* Fe$_{3}$Pd$_{2}$Pt (No. 65): r2SCAN + spin-orbit coupling MAE per unit volume 2.35 MJ/m³, MAE 0.40 meV per magnetic atom, anisotropy field 3.9 T, magnetic hardness parameter 1.15, upper limit of the energy product 445 kJ/m³
* Sc$_{2}$Co$_{3}$ (No. 71): r2SCAN + spin-orbit coupling MAE per unit volume 0.18 MJ/m³, MAE 0.029 meV per magnetic atom
* MnRh$_{4}$ZnGa$_{2}$ (No. 123): r2SCAN + spin-orbit coupling MAE per unit volume 0.053 MJ/m³, MAE 0.036 meV per magnetic atom
* hcp Pd (No. 194): r2SCAN + spin-orbit coupling MAE per unit volume -3.80 MJ/m³, MAE -0.36 meV per magnetic atom
* Ta$_{6}$Cr$_{5}$Ru (No. 71): r2SCAN + spin-orbit coupling MAE per unit volume 0.059 MJ/m³, MAE 0.013 meV per magnetic atom
* Mg$_{2}$MnN$_{3}$ (No. 36): r2SCAN + spin-orbit coupling MAE per unit volume 0.087 MJ/m³, MAE 0.038 meV per magnetic atom
* NbFePd6 (P4/mmm, No. 123): r2SCAN + spin-orbit coupling MAE per unit volume 0.14 MJ/m³, MAE 0.10 meV per magnetic atom
* CoNi$_{2}$Al$_{3}$ (No. 123): r2SCAN + spin-orbit coupling MAE per unit volume -0.044 MJ/m³, MAE -0.019 meV per magnetic atom